First-principles data

[HSE03] Ti3ZrS4Se4, ultrathin sheet: computed band gap Eg = 0.16 eV
[r2SCAN+SOC] Co7Hf4Ge6 [Im-3m], substitutional Ni impurity at the Co site (Ni(Co)) (6-fold site), 14.3% Ni: density of states within about 0.4 eV of the Fermi energy = 0.545 states/eV per atom
[HSE12] SnVS4 [P2_1/c]: net magnetization = 0.22 μB per atom
[r2SCAN meta-GGA] ZrIr6Al5 [Cmmm], (010) surface, 6.3 Å film: mean nearest-neighbor separation = 2.621 angstrom, slab thickness between the outermost nuclei = 4.407 angstrom, minimum atomic pair distance r_min = 2.584 angstrom
[HSE12s] Cu2LiKBr4(001) surface [I222], 4.2 Å film: EA = 2.33 eV
[rev-vdW-DF2] Al4RhIr3 [I4/mmm], substitutional Zn impurity at the Al site (Zn(Al)), 1 in 16: density of states within about 0.4 eV of the Fermi energy = 0.240 states/eV per atom
[r2SCAN meta-GGA] Zn4HgSTe4 [Imm2]: directionally averaged hole effective mass (harmonic mean) = 0.209 m0
[DFT (PBEsol)] MAX-phase GaMo2C, substitutional Zn impurity at the Ga site (Zn(Ga)), 1 in 8: energy of substitution = 0.41 eV
[r2SCAN meta-GGA] In4HfMg3 [C2/m], substitutional Cd impurity at the Mg site (Cd(Mg)) (next to 4 Hf and 8 In), 1 in 12: density of states within about 0.4 eV of the Fermi energy = 0.434 states/eV per atom
[HSE06 hybrid DFT] TaAs [I4_1md], substitutional Pb impurity at the As site (Pb(As)), 1 in 18: energy of substitution = 3.60 eV
[HSE06 hybrid DFT] A15 Mo3Si, substitutional Fe impurity at the Si site (Fe(Si)), 1 in 8: energy of substitution = 1.71 eV
[DFT-LDA] Fe5GaP [P4/mmm], Ni substituting for Fe (12-fold site), 1 in 20: density of states within about 0.4 eV of the Fermi energy = 0.979 states/eV per atom, spin polarization near the Fermi level = -61.66 %, M_tot per cell = 37.46 μB, largest local spin magnetic moment μ_spin = 2.272 μB
[r2SCAN+SOC] WMoPt4 [P4/mmm], (110) surface, 7.8 Å film (remark: doubtful: it includes the strain energy of another functional's geometry): γ_surf = 2.65 J m⁻²
[r2SCAN meta-GGA] Pt2CoCr(100) surface [I4/mmm], 5.6 Å film (remark: not the ground state): density of states within about 0.2 eV of the Fermi energy = 0.815 states/eV per atom, spin polarization near the Fermi level = 10.49 %, largest local spin magnetic moment μ_spin = 3.680 μB
[r2SCAN meta-GGA] BaCu6As2 [P4/mmm]: lattice parameter a = 4.169 angstrom, cell parameter along the c axis = 8.760 angstrom
[PET-OMat-S+D3(BJ) (machine-learned potential)] Al2GaPSb2 [Imm2]: Hill-averaged shear modulus GH = 33.52 GPa, Young's modulus (Voigt–Reuss–Hill average) = 84.97 GPa, Poisson's ratio from the Hill-averaged bulk and shear moduli = 0.267, longitudinal acoustic velocity (polycrystalline average) = 4.972 km/s, polycrystalline shear wave velocity = 2.801 km/s, Debye temperature (elastic) = 314.0 K
[DFT-LDA] VCo2Ga3 [P4/mmm] (remark: doubtful: it includes the strain energy of another functional's geometry): formation energy = -0.30 eV per atom
[HSE06 hybrid DFT] RuMoNb2 [P4/mmm], neutral Mo on the Ru site (Mo(Ru)), 32-atom cell: density of states within about 0.4 eV of the Fermi energy = 0.334 states/eV per atom
[MACE-MPA-0 (machine-learned potential)] In6Pt2PrLaMg2 [Pmm2]: B0 = 68 GPa
[WC] ZnHgMg2S4(100) surface [I-42m], 8.5 Å film (remark: doubtful: it includes the strain energy of another functional's geometry): γ_surf = 1.26 J m⁻²
[HSE06 hybrid DFT] PtHf2S3Se3, neutral S vacancy (V(S)) (site 2 of 3) in a sheet, 27-atom cell: computed max. energy gap near EF = 0.707 eV, computed E_LUMO − E_HOMO = 0.707 eV
[r2SCAN+SOC] BaRh2GaAs [I4mm], (100) surface, 8.4 Å film: density of states within about 0.2 eV of the Fermi energy = 0.522 states/eV per atom
[HISS] Ga2GeTe [I-42d], (110) surface, 8.4 Å film: EA = 3.81 eV
[r2SCAN meta-GGA] Rh3ScB4 [P6_3/m]: density of states within about 0.4 eV of the Fermi energy = 0.173 states/eV per atom
[HSE06 hybrid DFT] Cd8O2Se5S [P1]: volume = 24.9 Å³/atom
[r2SCAN meta-GGA] Zn3CdBe4Te8 [P3m1], neutral Be vacancy (V(Be)) (site 2 of 4), 48-atom cell: average outward relaxation of the first-neighbor shell around the defect = 0.068 angstrom, greatest distance moved by any host atom = 0.200 angstrom
[DFT-LDA] ZrTeHI [R3m]: volume = 21.8 Å³/atom
[DFT (PBEsol)] NiSc7Cl12 [R-3], substitutional Ca impurity at the Sc site (Ca(Sc)) (next to 6 Cl), 1 in 14: M_tot per cell = 1 μB, largest local spin magnetic moment μ_spin = 0.409 μB
[optB88-vdW] Sr2AuCu3Sn4 [P-4m2], neutral Sr vacancy, 30-atom cell, from the pure elements (remark: doubtful: it includes the strain energy of another functional's geometry): energy of formation = 3.66 eV
[r2SCAN meta-GGA] Ni8Pt(100) surface [I4/mmm], 11.2 Å film: computed band gap Eg = 0.00 eV
[DFT (PBEsol)] GaAu2Mn(110) surface [Fm-3m], 8.9 Å film: mean nearest-neighbor separation = 2.726 angstrom, slab thickness between the outermost nuclei = 6.897 angstrom, minimum atomic pair distance r_min = 2.715 angstrom
[mBEEF] Hf2Nb2Ti3C7 [R-3m] (remark: doubtful: it includes the strain energy of another functional's geometry): formation energy = -0.87 eV per atom